Simulation summary

We ran HSE06 on a defect pair of B incorporated on the Si sublattice and Sn incorporated on the Si sublattice in α-quartz SiO2 (space group P3221, No. 154) and found that its complex binding energy for B_Si^{0} + Sn_Si^{0} → (B_Si–Sn_Si)^{0} (positive means attraction) is 0.37 eV.

When a defect pair of Ta incorporated on the Hf sublattice and Y incorporated on the Zr sublattice in HfZrO4 (space group Pc, No. 7) (an ordered alloy) is calculated with r2SCAN (remark: some electrons of Ta_Hf–Y_Zr(-5) may be the host's own; Ta_Hf–Y_Zr(-5) may not be converged; some electrons of Ta_Hf(-4) may be the host's own), the complex binding energy for Ta_Hf^{-4} + Y_Zr^{-1} → (Ta_Hf–Y_Zr)^{-5} (positive means attraction) is -0.34 eV.

We ran r2SCAN on a defect pair of Sr incorporated on the Hf sublattice and W incorporated on the Hf sublattice in monoclinic HfO2 (remark: the host may rearrange around Sr_Hf–W_Hf(+2); the host may rearrange around Sr_Hf(0)) and found that its complex binding energy for Sr_Hf^{0} + W_Hf^{+2} → (Sr_Hf–W_Hf)^{+2} (positive means attraction) is 0.39 eV.

We ran HSE06 on a defect pair of a F interstitial defect and a H interstitial defect in wurtzite GaN (remark: F_i–H_i can rearrange into a lower defect; F_i can rearrange into a lower defect) and found that its complex binding energy for EF at midgap (positive means attraction) is 1.40 eV, its complex binding energy for EF at the CBM (positive means attraction) is 0.67 eV and its complex binding energy for neutral pair from neutral constituents (positive means attraction) is 3.93 eV.